Compound & Symmetry & Case & Theory & Electron affinity [eV] \\
\hline
CaSiP$_{2}$(102) surface & #92 & top layer 2 Ca (out of Ca$_{3}$Si), then Si (out of Ca$_{3}$Si) and P, from the bulk band edges & r²SCAN & 3.33 \\
Sr2AgIrO6 & P-1 & (001) surface, ending in O over O and AgIrO, from the bulk band edges & HSE & 5.60 \\
KF·2H$_{2}$O(100) surface & #26 & top layer 0.5 F (out of FH$_{2}$O), then H, from the bulk band edges & HSE & 0.99 \\
PtAsP(210) surface & #198 & top layer P, then half a plane of Pt, As, As and As, from the bulk band edges & r²SCAN & 4.62 \\